First-principles data

compound, space group, system, functional, remark, result
HfZrO4, Pc, "complex of a Sr atom occupying a Hf lattice site and an Y atom occupying a Hf lattice site, polar orthorhombic phase, Hf and Zr in alternate (001) planes, charge -1, atom: Sr with 8 O at 2.33 to 3.00 Å, part of the defect", r2SCAN ΔSCF, "such values missed their lab check, which had only other elements", "Sr 3d binding energy minus that of strontium substituting for hafnium in charge state -2 1.10 eV; initial-state component of the Sr 3d XPS chemical shift, referenced to strontium substituting for hafnium in the -2 charge state 1.09 eV; final-state component of the Sr 3d CLS (vs. Sr_Hf with q = -2) 0.01 eV"
hexagonal La2O3, P-3m1, "Hf on La's site next to Sr on La's site, charge -2, on the O site with 4 La at 2.37 to 2.45 Å, atom: Sr with 7 O at 2.42 to 3.01 Å, part of the defect", r2SCAN ΔSCF, "such values missed their lab check, which had only other elements; less sure, as charge may have moved towards the hole", Sr 3d binding energy minus that of strontium substituting for lanthanum in charge state -1 0.10 eV; final-state component of the Sr 3d CLS (vs. Sr_La with q = -1) -0.04 eV